Computed values

compound & space group & functional & result \\
\hline
Ca4SbNSe & Cmcm & r²SCAN+rVV10 & elastic constant (C11) 110 GPa; elastic constant (C12) 25.4 GPa; elastic constant (C13) 29.8 GPa; elastic constant (C22) 113 GPa; elastic constant (C23) 26.0 GPa; elastic constant (C33) 109 GPa \\
orthorhombic BaAuBi$_3$ & No. 31 & r²SCAN+rVV10 & states at the Fermi level 0.41 per eV per atom \\